Calculated properties

## GaNaK2As2, (010) film, about 7 Å thick
DFT (r2SCAN) results
electron affinity: 1.09 eV